Calculated properties

Crystal  Symmetry  Method  Cohesive energy by AFQMC [eV per atom]  Share of the cohesive energy that comes from correlation [%]
cubic perovskite cesium calcium bromide  -  AFQMC on cohesion (with the RPA's size correction)  3.646  24
Mg₂O(SO₄)  C2/m  AFQMC on cohesion (with the RPA's size correction)  4.80  38
thallium zinc fluoride TlZnF₃  Pm3̄m  AFQMC on cohesion (with the RPA's size correction)  3.598  34
PbS3  Aea2  AFQMC on cohesion (with the RPA's size correction)  3.341  60
calcium nitride hydride (Ca₂NH)  R3̄m  AFQMC on cohesion (with the RPA's size correction)  3.57  41
strontium gold oxide SrAuO₂  C2/m  AFQMC on cohesion (with the RPA's size correction)  4.33  51
SrCuTeF  P4/nmm  AFQMC on cohesion (with the RPA's size correction)  4.217  35
Cs2SiO2S  C2/m  AFQMC on cohesion (with the RPA's size correction)  4.61  35
ZnAlAsS  R3m  AFQMC on cohesion (with the RPA's size correction)  3.559  39
CaAlSiH  P3m1  AFQMC on cohesion (with the RPA's size correction)  3.54  35